Simulation summary

crystal, system, method, remark, relative energy (wurtzite phase = 0) [meV per formula unit]
rock salt AlN with Ca on 8.33% of the cation sites and Ge on 8.33% of the cation sites, "stress-free, one quasi-random Al40Ca4Ge4N48 cell", DFT (r2SCAN), the same calculation in r2SCAN+rVV10 missed its lab check, 394.2
sphalerite-structure Al0.75Sc0.25N:Lu (12.5 at.% of cations), "unstressed, disorder represented by a single Al30Sc12Lu6N48 quasirandom cell", HSE06 on r2SCAN+rVV10 geometries, not checked against measurements, 127.5
rock salt Al0.75Sc0.25N with Hf on 6.25% of the cation sites and compensating vacancies on 2.08% of the cation sites, "stress-free, one quasi-random Al32Sc12Hf3N48 cell", DFT (PBEsol), the same calculation in r2SCAN+rVV10 missed its lab check, 34.8
"cubic rocksalt (B1) Al0.67Sc0.33N doped with titanium on 12.5% of the cation sites, charge-balanced by vacancies on 4.17% of the cation sites", "unstressed, disorder represented by a single Al24Sc16Ti6N48 quasirandom cell", HSE06 on r2SCAN+rVV10 geometries, the same calculation in r2SCAN+rVV10 missed its lab check, 18.7
"layered hexagonal Al0.67Sc0.33N alloyed with B (8.33% of the cation sublattice), flat layers imposed", "unstressed, disorder represented by a single Al28Sc16B4N48 quasirandom cell", DFT (LDA), not checked against measurements, 101.8
B1-phase AlN with Sc occupying 25% of cation sites, "unstressed, disorder represented by a single Al36Sc12N48 quasirandom cell", DFT (LDA), the same calculation in r2SCAN+rVV10 missed its lab check, 23.8
B1-phase AlN with B occupying 20.8% of cation sites, "unstressed, disorder represented by a single Al38B10N48 quasirandom cell", DFT (LDA), the same calculation in r2SCAN+rVV10 missed its lab check, 402.4
B1-phase Al0.67Sc0.33N with Gd occupying 4.17% of cation sites, "unstressed, disorder represented by a single Al30Sc16Gd2N48 quasirandom cell", DFT (LDA), the same calculation in r2SCAN+rVV10 missed its lab check, 57.7
zinc blende Ga0.75Sc0.25N with In on 2.08% of the cation sites, "stress-free, one quasi-random Ga35Sc12InN48 cell", DFT (PBEsol), not checked against measurements, 47.8
"sodium and aluminum co-doped ZnO, rocksalt phase, at 16.7% and 16.7% of the cation sites, respectively", "unstressed, disorder represented by a single Zn32Na8Al8O48 quasirandom cell", DFT (LDA), the same calculation in r2SCAN+rVV10 missed its lab check, 28.5
"magnesium and zirconium co-doped GaN, rocksalt phase, at 25% and 25% of the cation sites, respectively", "unstressed, disorder represented by a single Ga24Mg12Zr12N48 quasirandom cell", DFT (PBEsol), the same calculation in r2SCAN+rVV10 missed its lab check, 174.9
layered hexagonal (held flat) GaN with Ge on 12.5% of the cation sites and compensating vacancies on 4.17% of the cation sites, "stress-free, one quasi-random Ga40Ge6N48 cell", DFT (r2SCAN), not checked against measurements, 429.9
B1-phase ZnO with Cd occupying 41.7% of cation sites, "unstressed, disorder represented by a single Zn28Cd20O48 quasirandom cell", DFT (PBEsol), the same calculation in r2SCAN+rVV10 missed its lab check, 134.8
B1-phase Al0.83Sc0.17N with Ga occupying 16.7% of cation sites, "unstressed, disorder represented by a single Al32Sc8Ga8N48 quasirandom cell", DFT (r2SCAN), the same calculation in r2SCAN+rVV10 missed its lab check, 347.9
"column-ordered Sc-substituted GaN (41.7% of cations, whole columns along c) in the layered hexagonal structure with the buckling fixed at zero", "Ga28Sc20N48 supercell, cell shape and volume relaxed to zero stress", r2SCAN+rVV10, not checked against measurements, 146.0
"Zn-Si co-doped h-BN-like AlN (8.33% Zn, 8.33% Si of cation sites), constrained to be planar", "unstressed, disorder represented by a single Al40Zn4Si4N48 quasirandom cell", DFT (r2SCAN), not checked against measurements, 267.4
"zinc and tantalum co-doped AlN, rocksalt phase, at 8.33% and 4.17% of the cation sites, respectively", "unstressed, disorder represented by a single Al42Zn4Ta2N48 quasirandom cell", DFT (PBEsol), the same calculation in r2SCAN+rVV10 missed its lab check, 246.6
"GaN:Mg,O (rock salt, Mg cation fraction 4.17%, O anion fraction 4.17%)", "unstressed, disorder represented by a single Ga46Mg2N46O2 quasirandom cell", DFT (PBEsol), the same calculation in r2SCAN+rVV10 missed its lab check, 782.8
"magnesium-doped bulk ZnO in the graphite-like hexagonal phase (sheets held planar, 25% doping on a cation basis, dopants filling neighboring sheets one by one)", "Zn36Mg12O48 supercell, cell shape and volume relaxed to zero stress", DFT (PBEsol), not checked against measurements, 69.5
sphalerite-structure Al0.75Sc0.25N:In (12.5 at.% of cations), "unstressed, disorder represented by a single Al30Sc12In6N48 quasirandom cell", DFT (PBEsol), not checked against measurements, 77.0
rock salt AlN with In on 8.33% of the cation sites, "stress-free, one quasi-random Al44In4N48 cell", r2SCAN+rVV10, this method missed its lab check, 396.9
rock salt GaN with Gd on 4.17% of the cation sites, "stress-free, one quasi-random Ga46Gd2N48 cell", DFT (PBEsol), the same calculation in r2SCAN+rVV10 missed its lab check, 793.0
"Mg-Ti co-doped h-BN-like GaN (25% Mg, 25% Ti of cation sites), constrained to be planar", "unstressed, disorder represented by a single Ga24Mg12Ti12N48 quasirandom cell", DFT (r2SCAN), not checked against measurements, 156.6
B1-phase Al0.67Sc0.33N with Y occupying 12.5% of cation sites, "unstressed, disorder represented by a single Al26Sc16Y6N48 quasirandom cell", r2SCAN+rVV10, this method missed its lab check, 133.1